DFT results

Q: What does r2SCAN+D3 give for amorphous Ge26Se37Te37 (remark: a learned potential made the glass)?
A: The formation energy is -0.057 eV/atom.

Q: What does r2SCAN give for a-SiSrMgON (25.3 at.% Si, 7 at.% Sr, 6.6 at.% Mg, 55 at.% O and 6.1 at.% N) (remark: a learned potential made the glass)?
A: The formation energy is -2.798 eV/atom.